Calculated properties

Compound; Symmetry; Functional; Result
Pt₈Si; I4/mmm; r2SCAN; "orbital-resolved DOS at EF for Pt 5d (eV⁻¹ per Pt atom) 1.08; orbital-resolved DOS at EF for Si 3p (eV⁻¹ per Si atom) 0.13"
Ba₂CuZn₆Ga; R-3m; r2SCAN; "orbital-resolved DOS at EF for Ba 5d (eV⁻¹ per Ba atom) 0.82; orbital-resolved DOS at EF for Cu 3d (eV⁻¹ per Cu atom) 0.081; orbital-resolved DOS at EF for Zn 3d (eV⁻¹ per Zn atom) 0.009; orbital-resolved DOS at EF for Ga 4s (eV⁻¹ per Ga atom) 0.015; orbital-resolved DOS at EF for Ga 4p (eV⁻¹ per Ga atom) 0.56"
MgNiRuIn; F-43m; r2SCAN; "orbital-resolved DOS at EF for Ni 3d (eV⁻¹ per Ni atom) 0.46; orbital-resolved DOS at EF for Ru 4d (eV⁻¹ per Ru atom) 0.92; orbital-resolved DOS at EF for In 5s (eV⁻¹ per In atom) 0.037; orbital-resolved DOS at EF for In 5p (eV⁻¹ per In atom) 0.17"
V₃Ru; Immm; r2SCAN; "orbital-resolved DOS at EF for V 3d (eV⁻¹ per V atom) 0.64; orbital-resolved DOS at EF for Ru 4d (eV⁻¹ per Ru atom) 0.22"
BaLa₂MgRu; P4/mmm; r2SCAN; "orbital-resolved DOS at EF for Ba 5d (eV⁻¹ per Ba atom) 1.06; orbital-resolved DOS at EF for La 5d (eV⁻¹ per La atom) 0.60; orbital-resolved DOS at EF for La 4f (eV⁻¹ per La atom) 0.067; orbital-resolved DOS at EF for Ru 4d (eV⁻¹ per Ru atom) 0.29"
TiTaNbMo; Imm2; r2SCAN; "orbital-resolved DOS at EF for Ti 3d (eV⁻¹ per Ti atom) 1.14; orbital-resolved DOS at EF for Ta 5d (eV⁻¹ per Ta atom) 0.79; orbital-resolved DOS at EF for Nb 4d (eV⁻¹ per Nb atom) 1.04; orbital-resolved DOS at EF for Mo 4d (eV⁻¹ per Mo atom) 0.56"
La₈SiSe₄S₃; R-3m; r²SCAN+rVV10; "orbital-resolved DOS at EF for La 5d (eV⁻¹ per La atom) 0.68; orbital-resolved DOS at EF for La 4f (eV⁻¹ per La atom) 0.15; orbital-resolved DOS at EF for Si 3p (eV⁻¹ per Si atom) 0.14; orbital-resolved DOS at EF for Se 4p (eV⁻¹ per Se atom) 0.070; orbital-resolved DOS at EF for S 3p (eV⁻¹ per S atom) 0.043"
Pt₂NiIn; P4/mmm; r2SCAN; "orbital-resolved DOS at EF for Pt 5d (eV⁻¹ per Pt atom) 0.35; orbital-resolved DOS at EF for Ni 3d (eV⁻¹ per Ni atom) 0.93; orbital-resolved DOS at EF for In 5s (eV⁻¹ per In atom) 0.13; orbital-resolved DOS at EF for In 5p (eV⁻¹ per In atom) 0.14"
Mn₆FeZnN₂; P4/mmm; r2SCAN; "orbital-resolved DOS at EF for Mn 3d (eV⁻¹ per Mn atom) 0.45; orbital-resolved DOS at EF for Fe 3d (eV⁻¹ per Fe atom) 0.60; orbital-resolved DOS at EF for Zn 3d (eV⁻¹ per Zn atom) 0.010; orbital-resolved DOS at EF for N 2p (eV⁻¹ per N atom) 0.063"
Ag₂In; I4/mmm; r2SCAN; "orbital-resolved DOS at EF for Ag 4d (eV⁻¹ per Ag atom) 0.043; orbital-resolved DOS at EF for In 5s (eV⁻¹ per In atom) 0.14; orbital-resolved DOS at EF for In 5p (eV⁻¹ per In atom) 0.38"
ThCuAsO; P4/nmm; r2SCAN; "orbital-resolved DOS at EF for Th 6d (eV⁻¹ per Th atom) 0.023; orbital-resolved DOS at EF for Th 5f (eV⁻¹ per Th atom) 0.022; orbital-resolved DOS at EF for Cu 3d (eV⁻¹ per Cu atom) 0.020; orbital-resolved DOS at EF for As 4s (eV⁻¹ per As atom) 0.00; orbital-resolved DOS at EF for As 4p (eV⁻¹ per As atom) 0.042; orbital-resolved DOS at EF for O 2p (eV⁻¹ per O atom) 0.003"
CaMn6Ge6; Immm; r2SCAN; "orbital-resolved DOS at EF for Ca 3d (eV⁻¹ per Ca atom) 0.26; orbital-resolved DOS at EF for Mn 3d (eV⁻¹ per Mn atom) 0.54; orbital-resolved DOS at EF for Ge 4s (eV⁻¹ per Ge atom) 0.028; orbital-resolved DOS at EF for Ge 4p (eV⁻¹ per Ge atom) 0.22"
Mg₂InTi₃S₈; R-3m; r2SCAN; "orbital-resolved DOS at EF for In 5s (eV⁻¹ per In atom) 0.012; orbital-resolved DOS at EF for In 5p (eV⁻¹ per In atom) 0.004; orbital-resolved DOS at EF for Ti 3d (eV⁻¹ per Ti atom) 0.51; orbital-resolved DOS at EF for S 3p (eV⁻¹ per S atom) 0.026"
LaY₂As₃; P-3m1; r²SCAN+rVV10; "orbital-resolved DOS at EF for La 5d (eV⁻¹ per La atom) 0.078; orbital-resolved DOS at EF for La 4f (eV⁻¹ per La atom) 0.020; orbital-resolved DOS at EF for Y 4d (eV⁻¹ per Y atom) 0.063; orbital-resolved DOS at EF for As 4s (eV⁻¹ per As atom) 0.00; orbital-resolved DOS at EF for As 4p (eV⁻¹ per As atom) 0.065"
HfNTe; Pmmn; r²SCAN+rVV10; "orbital-resolved DOS at EF for Hf 5d (eV⁻¹ per Hf atom) 0.072; orbital-resolved DOS at EF for N 2p (eV⁻¹ per N atom) 0.042; orbital-resolved DOS at EF for Te 5s (eV⁻¹ per Te atom) 0.010; orbital-resolved DOS at EF for Te 5p (eV⁻¹ per Te atom) 0.68"
LaIr₄Ge₂; P4₂/mnm; r2SCAN; "orbital-resolved DOS at EF for La 5d (eV⁻¹ per La atom) 0.17; orbital-resolved DOS at EF for La 4f (eV⁻¹ per La atom) 0.046; orbital-resolved DOS at EF for Ir 5d (eV⁻¹ per Ir atom) 0.53; orbital-resolved DOS at EF for Ge 4s (eV⁻¹ per Ge atom) 0.025; orbital-resolved DOS at EF for Ge 4p (eV⁻¹ per Ge atom) 0.15"
CaIr₂Al₃; Cmcm; r2SCAN; "orbital-resolved DOS at EF for Ca 3d (eV⁻¹ per Ca atom) 0.42; orbital-resolved DOS at EF for Ir 5d (eV⁻¹ per Ir atom) 0.38; orbital-resolved DOS at EF for Al 3p (eV⁻¹ per Al atom) 0.30"
Ag₂CdIn₂; C2/m; r2SCAN; "orbital-resolved DOS at EF for Ag 4d (eV⁻¹ per Ag atom) 0.043; orbital-resolved DOS at EF for Cd 4d (eV⁻¹ per Cd atom) 0.004; orbital-resolved DOS at EF for In 5s (eV⁻¹ per In atom) 0.087; orbital-resolved DOS at EF for In 5p (eV⁻¹ per In atom) 0.30"
SrPt₂SnSi; P4/nmm; r2SCAN; "orbital-resolved DOS at EF for Sr 4d (eV⁻¹ per Sr atom) 0.41; orbital-resolved DOS at EF for Pt 5d (eV⁻¹ per Pt atom) 0.29; orbital-resolved DOS at EF for Sn 5s (eV⁻¹ per Sn atom) 0.061; orbital-resolved DOS at EF for Sn 5p (eV⁻¹ per Sn atom) 0.35; orbital-resolved DOS at EF for Si 3p (eV⁻¹ per Si atom) 0.48"
Sr₂Zn₇Si; P-4m2; r2SCAN; "orbital-resolved DOS at EF for Sr 4d (eV⁻¹ per Sr atom) 0.77; orbital-resolved DOS at EF for Zn 3d (eV⁻¹ per Zn atom) 0.009; orbital-resolved DOS at EF for Si 3p (eV⁻¹ per Si atom) 0.40"
Sr₃Pd₂Al₃; Pnma; r2SCAN; "orbital-resolved DOS at EF for Sr 4d (eV⁻¹ per Sr atom) 0.58; orbital-resolved DOS at EF for Pd 4d (eV⁻¹ per Pd atom) 0.24; orbital-resolved DOS at EF for Al 3p (eV⁻¹ per Al atom) 0.86"
RhCu5Au2; I4/mmm; r2SCAN; "orbital-resolved DOS at EF for Rh 4d (eV⁻¹ per Rh atom) 0.67; orbital-resolved DOS at EF for Cu 3d (eV⁻¹ per Cu atom) 0.090; orbital-resolved DOS at EF for Au 5d (eV⁻¹ per Au atom) 0.043"
HfBeB; P-6m2; r2SCAN; "orbital-resolved DOS at EF for Hf 5d (eV⁻¹ per Hf atom) 0.57; orbital-resolved DOS at EF for B 2p (eV⁻¹ per B atom) 0.18"
Au₂Sb; Cmcm; r2SCAN; "orbital-resolved DOS at EF for Au 5d (eV⁻¹ per Au atom) 0.11; orbital-resolved DOS at EF for Sb 5s (eV⁻¹ per Sb atom) 0.036; orbital-resolved DOS at EF for Sb 5p (eV⁻¹ per Sb atom) 0.62"